Computed values

- CuCoRuTa (No. 47): PBEsol density of states within about 0.2 eV of the Fermi energy 0.797 states/eV per atom, average electron speed at the Fermi level 2.498 10⁵ m/s, DOS spin polarization near EF -52.00 %, VRH shear modulus G 110.9 GPa, E_Hill 290.0 GPa, largest atomic spin magnetic moment 0.525 μB